Computed values

F_O in amorphous In-Ga oxide (In:Ga = 1:5), at an O site originally bonded to Ga at 1.87 Å, Ga at 1.94 Å, In at 2.16 Å
functional: HSE06 (relaxed in HSE06)
remark: a learned potential made the glass; not checked against measurements; one site in one model
Fermi level, counted upwards from the conduction band minimum, at which the ion takes two electrons and parts into a neutral O vacancy and a distant ion (charge +1): 0.33 eV